m-ZrO2 (001) slab in vacuum (P21/c, 6 cation layers), 2×1 cell, bare, 1 Sn_Zr per 54 Å² cell, dopants in the second cation layer
functional: r²SCAN+rVV10
remark: not checked against measurements
mean CN_eff(Sn): 5.7
average Sn bond length: 2.057 Å
mean net atomic charge of Sn from Bader analysis: 2.55 e
avg. bond-vector change (far from dopants): 0.01 Å